Simulation summary

| Formula | Symmetry | System | Method | Remark | Result |
|---|---|---|---|---|---|
| MoN | Pnma | Br trapped at a vacancy of N, Br next to 6 Mo and 8 N, including the vacancy's formation, Br taken from HBr with release of H2, removed N referred to the pure element | PBEsol on rescaled r2SCAN geometries | not checked against measurements; the defect's cell may have distorted, which slightly raises its energy | solution energy (without zero-point energy) 6.75 eV; solution energy (with zero-point energy from r2SCAN) 6.78 eV |
| N vacancy near the pseudomorphic Al0.5Ga0.5N/GaN(0001) interface | - | distance 1.5 Å into the Al0.5Ga0.5N from interface 2, N-face GaN(000-1) against Al0.5Ga0.5N, site coordinated by 2 Al + 2 Ga | TASK | one site in one model; the same calculation in HSE06 missed its lab check | effective correlation energy U (charge +2) -0.20 eV; effective correlation energy U (charge +1) 3.01 eV; effective correlation energy U (charge 0) 0.29 eV |